Simulation summary

At the GGA-PBEsol level, polar orthorhombic (Pca21) Hf0.5Zr0.5O2 with Ce on 6.25% of the cation sites ((111) film at +3% biaxial strain, one quasi-random Hf15Zr15Ce2O64 cell, uniform polarization reversal with oxygen crossing the cation planes, through Pbcm) (remark: the same calculation in r2SCAN+rVV10 missed its lab check; real films switch at far lower fields) shows an intrinsic coercive field from the path's steepest slope (forward) of 16.1 MV/cm and an intrinsic coercive field from the path's steepest slope (backward) of 16.5 MV/cm.
At the GGA-PBEsol level, Ti-doped polar orthorhombic Hf0.5Zr0.5O2 (Pca2₁) with Ti on 6.25% of cation sites (uniform switching with polar-spacer interchange, (111) film, ε_biax = +2%, one quasirandom Hf15Zr15Ti2O64 cell) (remark: the same calculation in r2SCAN+rVV10 missed its lab check; another path to the same state is lower; real films switch at far lower fields) shows an intrinsic coercive field from the path's steepest slope (forward) of 11.4 MV/cm and an intrinsic coercive field from the path's steepest slope (backward) of 11.6 MV/cm.
According to r²SCAN, polar orthorhombic (Pca21) Hf0.5Zr0.5O2 with Y on 6.25% of the cation sites, Ge on 3.12% of the cation sites and compensating vacancies on 1.56% of the O sites (stress-free, one quasi-random Zr15Hf14Y2GeO63 cell, uniform polarization reversal through the tetragonal structure) (remark: the same calculation in r2SCAN+rVV10 missed its lab check; real films switch at far lower fields) has an intrinsic coercive field from the path's steepest slope (forward) of 8.3 MV/cm and an intrinsic coercive field from the path's steepest slope (backward) of 6.0 MV/cm.
According to r²SCAN, GaN (wurtzite), In content 33.3% of cation sites (Ga32In16N48 SQS (one configuration), (0001) film strained biaxially by +3%, homogeneous +P to -P or reverse switching through the layered hexagonal structure) (remark: the same calculation in r2SCAN+rVV10 missed its lab check; real films switch at far lower fields) has an intrinsic coercive field from the path's steepest slope (forward) of 30.5 MV/cm and an intrinsic coercive field from the path's steepest slope (backward) of 30.8 MV/cm.
At the r2SCAN+rVV10 level, 12.5% Ce-substituted polar orthorhombic ZrO2 (space group Pca21), clustered dopant configuration (zero stress, Zr28Ce4O64 supercell, homogeneous polarization switching via the tetragonal phase) (remark: this method missed its lab check; real films switch at far lower fields) shows an intrinsic coercive field from the path's steepest slope (forward) of 6.8 MV/cm and an intrinsic coercive field from the path's steepest slope (backward) of 6.8 MV/cm.
At the r²SCAN level, polar orthorhombic (Pca21) HfO2 with Sc on 12.5% of the cation sites and Nb on 12.5% of the cation sites (stress-free, one quasi-random Hf24Sc4Nb4O64 cell, uniform polarization reversal with oxygen crossing the cation planes, through Pbcm) (remark: the same calculation in r2SCAN+rVV10 missed its lab check; real films switch at far lower fields) shows an intrinsic coercive field from the path's steepest slope (forward) of 18.3 MV/cm and an intrinsic coercive field from the path's steepest slope (backward) of 17.6 MV/cm.
At the GGA-PBEsol level, polar orthorhombic (Pca21) HfO2 with Mg on 3.12% of the cation sites and compensating vacancies on 1.56% of the O sites ((111) film at +3% biaxial strain, one quasi-random Hf31MgO63 cell, uniform polarization reversal through the tetragonal structure) (remark: the same calculation in r2SCAN+rVV10 missed its lab check; the tetragonal structure is no minimum here, so the path may pass by others; real films switch at far lower fields) shows an intrinsic coercive field from the path's steepest slope (forward) of 9.0 MV/cm and an intrinsic coercive field from the path's steepest slope (backward) of 11.1 MV/cm.
According to r2SCAN+rVV10, polar orthorhombic (Pca21) ZrO2 with Ge on 6.25% of the cation sites ((111) film at 0% biaxial strain, one quasi-random Zr30Ge2O64 cell, uniform polarization reversal with the polar and spacer layers swapping roles) (remark: this method missed its lab check; real films switch at far lower fields) has an intrinsic coercive field from the path's steepest slope (forward) of 6.0 MV/cm and an intrinsic coercive field from the path's steepest slope (backward) of 6.0 MV/cm.